hexagonal close-packed Mo by MS2 (remark: doubtful: it includes the strain energy of another functional's geometry) → energy relative to fcc 21.72 meV per atom
Pb in #229 by r2SCAN (remark: doubtful) → energy relative to fcc 21.84 meV per atom
W in #229 by rSCAN (remark: doubtful: it includes the strain energy of another functional's geometry) → energy relative to fcc -533.3 meV per atom
Ag in #229 by PET-OMAD-S (machine-learned potential) → energy relative to fcc 34.24 meV per atom